DFT results

* low-density amorphous InGaZnO₄ (5.24 g/cm³), O atom (bonded to 2 In and 1 Zn; 2.92 Å from the defect) at interstitial H (charge -1; as a hydroxyl; nearest metals Zn at 2.5 Å, In at 2.7 Å, In at 2.9 Å, Zn at 3.0 Å and In at 3.4 Å): HSE06 on r2SCAN geometries (remark: such values missed their lab check; a learned potential made the glass; the structure isn't a minimum in HSE06; it may ionize in a larger cell; metals trap two of the electrons, and in HSE06 such forms are almost never as stable as charge +1) ¹⁷O quadrupole coupling C_Q (eQV_zz/h) 5.12 MHz
* amorphous In-Zn-O with In:Zn = 1:1, O atom (bonded to 2 In and 1 Zn; 3.28 Å from the defect) at interstitial H (charge -1; as a hydroxyl; nearest metals Zn at 2.4 Å, Zn at 2.6 Å, Zn at 2.7 Å, Zn at 2.7 Å and Zn at 2.9 Å): r²SCAN (remark: such values missed their lab check; a learned potential made the glass; it may ionize in a larger cell; metals trap two of the electrons, and in HSE06 such forms are almost never as stable as charge +1; includes a lasting rearrangement of the glass) ¹⁷O quadrupole coupling C_Q (eQV_zz/h) 4.04 MHz, quadrupolar asymmetry 0.57
* non-crystalline In–Ga–Zn oxide with [In]:[Ga]:[Zn] = 2:2:1, O atom (bonded to 1 In, 1 Ga and 2 Zn; 3.87 Å from the defect) at interstitial H (charge +1; as a hydroxyl; nearest metals Ga at 2.5 Å, Ga at 2.5 Å, In at 2.6 Å, Ga at 2.7 Å and In at 3.1 Å): HSE06 on r2SCAN geometries (remark: such values missed their lab check; a learned potential made the glass) ¹⁷O quadrupole coupling C_Q (eQV_zz/h) 2.03 MHz
* amorphous In-Ga-Zn oxide (In:Ga:Zn = 3:1:2), O atom (bonded to 1 In, 1 Ga and 2 Zn; 2.96 Å from the defect) at interstitial H (charge -1; as H on metal; nearest metals Zn at 1.6 Å, In at 2.1 Å, Zn at 2.6 Å, Zn at 2.7 Å and Zn at 3.1 Å): LAK on r2SCAN geometries (remark: such values missed their lab check; a learned potential made the glass; usually not the lowest form at this charge) ¹⁷O quadrupole coupling C_Q (eQV_zz/h) -2.64 MHz
* non-crystalline In–Ga–Zn oxide with [In]:[Ga]:[Zn] = 5:1:6, O atom (bonded to 1 In, 1 Ga and 1 Zn; 3.81 Å from the defect) at interstitial H (charge -1; as a hydroxyl; nearest metals Zn at 2.4 Å, Zn at 2.5 Å, In at 2.7 Å, Zn at 2.9 Å and Zn at 3.3 Å): r²SCAN (remark: such values missed their lab check; a learned potential made the glass; it may ionize in a larger cell; metals trap two of the electrons, and in HSE06 such forms are almost never as stable as charge +1; the sign means little, as η is near 1) ¹⁷O quadrupole coupling C_Q (eQV_zz/h) 3.42 MHz, quadrupolar asymmetry 0.98
* glassy In₂O₃, O atom (bonded to 3 In; 1.81 Å from the defect) at interstitial H (charge -1; as a hydroxyl; nearest metals In at 2.6 Å, In at 2.7 Å, In at 3.0 Å, In at 3.2 Å and In at 3.2 Å): LAK on r2SCAN geometries (remark: such values missed their lab check; a learned potential made the glass; it may ionize in a larger cell; metals trap two of the electrons, and in HSE06 such forms are almost never as stable as charge +1; includes a lasting rearrangement of the glass; the sign means little, as η is near 1) ¹⁷O quadrupole coupling C_Q (eQV_zz/h) -2.32 MHz
* non-crystalline In–Ga–Zn oxide with [In]:[Ga]:[Zn] = 1:3:6, O atom (bonded to 1 In and 3 Zn; 3.43 Å from the defect) at interstitial H (charge -1; as a hydroxyl; nearest metals Zn at 2.4 Å, Ga at 2.4 Å, Zn at 2.6 Å, Ga at 2.9 Å and Zn at 3.2 Å): r²SCAN (remark: such values missed their lab check; a learned potential made the glass; it may ionize in a larger cell; metals trap two of the electrons, and in HSE06 such forms are almost never as stable as charge +1) ¹⁷O quadrupole coupling C_Q (eQV_zz/h) 1.96 MHz, quadrupolar asymmetry 0.40
* non-crystalline In–Ga–Zn oxide with [In]:[Ga]:[Zn] = 2:3:1, O atom (bonded to 2 In, 1 Ga and 1 Zn; 3.00 Å from the defect) at an O vacancy holding two H (charge 0; as two H on metals; the missing O was bonded to 1 In and 2 Ga; nearest metals Ga at 1.8 Å, In at 2.1 Å, Ga at 2.5 Å, Zn at 3.3 Å and Ga at 3.4 Å): LAK on r2SCAN geometries (remark: such values missed their lab check; a learned potential made the glass) ¹⁷O quadrupole coupling C_Q (eQV_zz/h) -2.89 MHz
* amorphous Ga-Zn-O with Ga:Zn = 5:1, O atom (bonded to 3 Ga; 3.74 Å from the defect) at interstitial H (charge -1; as a hydroxyl; nearest metals Ga at 2.4 Å, Ga at 2.6 Å, Ga at 2.6 Å, Ga at 2.8 Å and Zn at 2.8 Å): HSE06 on r2SCAN geometries (remark: such values missed their lab check; a learned potential made the glass; it may ionize in a larger cell; metals trap two of the electrons, and in HSE06 such forms are almost never as stable as charge +1; includes a lasting rearrangement of the glass) ¹⁷O quadrupole coupling C_Q (eQV_zz/h) 6.50 MHz
* non-crystalline In–Ga–Zn oxide with [In]:[Ga]:[Zn] = 2:1:1, O atom (bonded to 1 In, 1 Ga and 1 Zn at 1.85 to 2.11 Å), defect-free, quenched sample 2: r2SCAN with semicore states (remark: such values missed their lab check; a learned potential made the glass) ¹⁷O quadrupole coupling C_Q (eQV_zz/h) 5.21 MHz
* amorphous In-Zn-O with In:Zn = 1:3, O atom (bonded to 1 In and 3 Zn; 3.28 Å from the defect) at an O vacancy (charge 0; the missing O was bonded to 2 In and 2 Zn; nearest metals Zn at 1.6 Å, In at 2.0 Å, Zn at 2.2 Å, In at 2.6 Å and Zn at 2.7 Å): HSE06 on r2SCAN geometries (remark: such values missed their lab check; a learned potential made the glass; it may ionize in a larger cell; the sign means little, as η is near 1) ¹⁷O quadrupole coupling C_Q (eQV_zz/h) -2.51 MHz
* glassy Ga₂O₃, O atom (bonded to 4 Ga at 1.93 to 2.10 Å), defect-free, quenched sample 3: HSE06 on r2SCAN geometries (remark: such values missed their lab check; a learned potential made the glass) ¹⁷O quadrupole coupling C_Q (eQV_zz/h) 3.55 MHz